Computed values

Compound  Symmetry  Functional  Mean density of states in a window of roughly ±0.4 eV centred on EF [states/eV per atom]
AuCuSn2  R3  DFT-LDA  0.358